Computed values

## AuPS4 (space group C2)
optB86b-vdW results
theoretical Eg (freestanding monolayer): 1.07 eV